{"formula": "LiIr2H6", "sg": "Fm-3m", "xc": "r2SCAN", "calculated Eg [eV]": 0.0}
{"formula": "SrSeS2", "sg": "P-42_1m", "xc": "G0W0 with spin-orbit coupling", "calculated Eg [eV]": 2.7}
{"formula": "Sr2Pt3O8", "sg": "R-3m", "xc": "r²SCANh", "calculated Eg [eV]": 2.0}
{"formula": "SrC3", "sg": "R-3m", "xc": "r²SCAN+rVV10", "calculated Eg [eV]": 0.0}